Calculated properties

polar orthorhombic HfO<sub>2</sub> in Pca2<sub>1</sub>, substitutional carbon impurity at the oxygen site (C<sub>O</sub>), charge +1, spin 1/2, on the O site with 4 Hf at a mean 2.18 Å, about C1 symmetry, nucleus: Hf with 7 O at 2.04 to 2.25 Å, 4.52 Å from the atom with the most spin / DFT-HSE06 (remark: the electron may be partly the host's own; the isotropic part lacks core polarization) / ¹⁷⁷Hf A-tensor eigenvalue of smallest magnitude 11.5 MHz / intermediate-magnitude principal value of the ¹⁷⁷Hf hyperfine tensor 11.6 MHz / ¹⁷⁷Hf A-tensor eigenvalue of largest magnitude 14.6 MHz